formula; space group; system; functional; remark; Marcus barrier for valence-band hole capture by the -1 charge state [eV]
beta-Si3N4; P63/m; vacancy of N next to a vacancy of Si, on the N site with 3 Si neighbours at a mean 1.73 Å, net spin 1 μB at charge 0 and 0 μB at charge -1, in a metastable form at charge -1; HISS; such barriers missed their lab check, and real ones can be far lower; 0.36